Task: estimate the DFT (PBEsol) result for ZnTe (space group F4̄3m).
Answer: unit cell dimension a 6.059 angstrom, calculated density 5.762 g/cc and average nearest-neighbor distance 2.624 angstrom
Experiment gives ZnTe (F-43m) a = 6.1 Å (cubic) and a density of 5.72 g/cm³ (cubic, 298 K).

Q: What does PET-OMat-S (machine-learned potential) give for GeTiO₄ (space group F4̄3m) (-4.5% isotropic strain within the (001) plane)?
A: The V/N is 23 Å³ per atom.

Q: What does PET-MAD-S 1.6 (machine-learned potential) give for Ge₂Pb₉C (space group P3m1)?
A: The V/N is 34 Å³ per atom.

Q: What does DFT-LDA give for a 2D form of GeScSbSe₄ (remark: doubtful)?
A: The EA is 5.4 eV.

Q: What does DFT (PBE) give for Mg3Cu2O5 (space group Immm)?
A: The V/N is 10 Å³ per atom.

Task: estimate the SevenNet-l3i5 (machine-learned potential) result for ordered HgSe₀.₅S₀.₅ (space group P4̄m2) (remark: without LO-TO splitting).
Answer: highest optical phonon frequency at Γ 211 cm⁻¹

Task: estimate the DFT (PBE) result for Ba₂PbHf₃O₉ (space group P4/mmm) (+0.75% isotropic strain within the (110) plane).
Answer: effective mass of electrons 0.90 m_e

Task: estimate the DFT (PBE) result for PdCuSn₈ (space group C222) (under uniaxial strain of +1.2% in the [100] direction).
Answer: unit cell dimension a 6.574 angstrom, b 11.78 angstrom, unit-cell parameter c 6.422 angstrom, calculated density 7.477 g/cc, average nearest-neighbor distance 2.813 angstrom and smallest first-neighbour distance of copper 2.796 angstrom